First-principles data

compound  symmetry  case  method  remark  result  measured
InGaAsBi  No. 156  in the InGaAsSb lattice  GGA-PBE  -  average vF 3.365 10⁵ m/s  -
sodium germanide  No. 227  -  DFT-LDA  -  average vF 6.659 10⁵ m/s  -
MnNi3  No. 221  -  DFT-LDA  -  average vF 1.915 10⁵ m/s; spin polarisation near the Fermi level 22.41 %; largest on-site spin moment 2.710 μB  ordered moment 3.2 μB (for Mn, ordered alloy)
WC-type hafnium nitride  -  -  r2SCAN meta-GGA  doubtful  average vF 3.195 10⁵ m/s  -
B2 CoFe  Pm-3m  -  r2SCAN meta-GGA  doubtful  average vF 6.091 10⁵ m/s  -
Pd3Au  No. 221  in the Cu3Au lattice  GGA-PBEsol  -  average vF 3.480 10⁵ m/s  -
PdAgCuSb  No. 156  -  RPBE  doubtful  average vF 7.571 10⁵ m/s  -
Al  Fm-3m  -  r2SCAN meta-GGA  doubtful  average vF 14.87 10⁵ m/s  -
LiMg  P4/mmm  -  PW91  doubtful  average vF 9.117 10⁵ m/s  -
Ti2PtAu  No. 123  -  RPBE  doubtful  average vF 3.070 10⁵ m/s  -
alpha′-Ag3In  Pm-3m  at 5 GPa  DFT-LDA  -  average vF 12.52 10⁵ m/s  -
InGaNSb  No. 160  -  r2SCAN meta-GGA  doubtful  average vF 5.297 10⁵ m/s  -